DFT results

compound  space group  case  method  remark  isotropic part of the ¹⁷O hyperfine tensor [MHz]  ¹⁷O anisotropic HFCC A_aniso (A∥ = A_iso + 2A_aniso) [MHz]
m-hafnia  -  tungsten–tin defect pair (W_Hf–Sn_Hf), charge -2, spin 1, about C1 symmetry, nucleus: O with 3 Hf at 2.08 to 2.35 Å and 1 W at 2.21 Å, 2.21 Å from the atom with the most spin  r2SCAN on HSE06 geometries  in a test radical the isotropic part was over 25% off the all-electron value  -3.17  -2.18
corundum (aluminum oxide)  -  yttrium–fluorine defect pair (Y_Al–F_O), charge 0, spin 1/2, about C1 symmetry, nucleus: O with 4 Al at 1.85 to 1.96 Å, 3.53 Å from the atom with the most spin  r2SCAN on HSE06 geometries  this charge is never the stable one; in a test radical the isotropic part was over 25% off the all-electron value  -66.8  -4.42
monoclinic ZrO2  P21/c  Mg on Zr's site next to N on O's site, charge 0, spin 1/2, on the O site with 3 Zr at a mean 2.09 Å, about C1 symmetry, nucleus: O with 3 Zr at 2.15 to 2.22 Å and 1 Mg at 2.28 Å, 2.68 Å from the atom with the most spin  r2SCAN on HSE06 geometries  in a test radical the isotropic part was over 25% off the all-electron value  -8.20  -3.73